[PET-OMAD-S (machine-learned potential)] cubic Al in Fm-3m, biaxially strained by -1% in the (110) plane: strain energy = 1.485 meV per atom, average in-plane stress (tensile positive) = -1.483 GPa
[Tersoff (force field)] wurtzite ZnO, biaxially strained by +1.6% in the (0001) plane: strain energy = 4.155 meV per atom, average in-plane stress (tensile positive) = 3.538 GPa
[PBEsol+D3(BJ)] zinc blende AlP, biaxially strained by +2.4% in the (001) plane: strain energy = 8.494 meV per atom, average in-plane stress (tensile positive) = 2.792 GPa
[PBEsol] α-LiAlO2 in R-3m, +1.6% biaxial strain in the (11-20) plane, other dimensions held: strain energy = 4.446 meV per atom, average in-plane stress (tensile positive) = 5.448 GPa
[MACE-MPA-0 (machine-learned potential)] rock-salt TaC in Fm-3m, +3.6% uniaxial strain along [001]: strain energy = 26.20 meV per atom, σ (uniaxial, tension positive) = 19.99 GPa
[PET-OMat-S (machine-learned potential)] low quartz (SiO2), (0001) plane strained biaxially by +2%, remaining dimensions unchanged: strain energy = 3.060 meV per atom, average in-plane stress (tensile positive) = 1.752 GPa
[PET-OMat-S (machine-learned potential)] NaCl-type CaSe, biaxially strained by +1% in the (001) plane: strain energy = 1.817 meV per atom, average in-plane stress (tensile positive) = 1.080 GPa
[PBE+D3(BJ)] GeC in R-3m, +2.4% biaxial strain in the (0001) plane: strain energy = 18.02 meV per atom, average in-plane stress (tensile positive) = 9.155 GPa
[r2SCAN] Mg3ZnO4 in P4/mmm, -0.8% biaxial strain in the (001) plane: strain energy = 1.368 meV per atom, average in-plane stress (tensile positive) = -2.763 GPa
[PET-OMAD-S (machine-learned potential)] tetragonal CsBr2F in P4/mmm, biaxially strained by +2% in the (001) plane: strain energy = 2.364 meV per atom, average in-plane stress (tensile positive) = 0.556 GPa
[PET-OMat-S (machine-learned potential)] alpha-Ca, biaxially strained by +2% in the (111) plane: strain energy = 4.011 meV per atom, average in-plane stress (tensile positive) = 0.732 GPa
[PET-OMat-S+D3(BJ) (machine-learned potential)] half-Heusler ScNiSb, +1.2% strain applied along the [001] axis: strain energy = 1.556 meV per atom, σ (uniaxial, tension positive) = 2.262 GPa
[GFN1-xTB (tight binding)] InGaN2 in R3m, +3% uniaxial strain along [0001], other dimensions held: strain energy = 6.139 meV per atom, σ (uniaxial, tension positive) = 4.336 GPa
[GFN1-xTB (tight binding)] zinc-blende GaP in F-43m, -3% biaxial strain in the (111) plane, other dimensions held: strain energy = 23.25 meV per atom, average in-plane stress (tensile positive) = -5.915 GPa
[PBEsol+U] TiSiO4 in I-4m2, +2.4% uniaxial strain along [110]: strain energy = 4.011 meV per atom, σ (uniaxial, tension positive) = 5.359 GPa
[GFN1-xTB (tight binding)] tetragonal Ge3Si in P-4m2, +4.5% strain applied along the [001] axis: strain energy = 11.04 meV per atom, σ (uniaxial, tension positive) = 3.445 GPa